B2GP-PLYP-D3(BJ)//ωB97X-D3(BJ) run on the gas-phase dissociative ionization e⁻ + OAc → CO2⁺ + CH3 + 2 e⁻, parent molecule: the neutral radical of the acetato ligand (remark: not checked against measurements) finished: thermochemical threshold Eth(0 K) = 13.20 eV